Computed values

At the r2SCAN+rVV10 level, Mg2Sc2O5 (R-3m) shows a modulus of rigidity of 59 GPa and an elastic modulus of 147 GPa.